Task: estimate the PET-MAD-S 1.6 (machine-learned potential) result for Zr3Sc [Pm-3m].
Answer: average volume per atom 23.7 Å³ per atom

Task: estimate the rigid-ion Morse (force field) result for Co1 Mg1 O6 Ti2 [R3].
Answer: bulk elastic modulus 161 GPa

Q: What does MACE-MPA-0 (machine-learned potential) give for S5 Te1 Zr1 [Amm2] (remark: without LO-TO splitting)?
A: The highest optical phonon frequency at Γ is 469 cm-1.

Q: What does DFT-PBE give for S1 Zn1 [F-43m] (on the lattice of ZnSe)?
A: The computed Eg (direct) is 1.588 eV.
In experiments on unstrained S1 Zn1 (sphalerite, F-43m), the band gap is 3.6 eV (at Γ).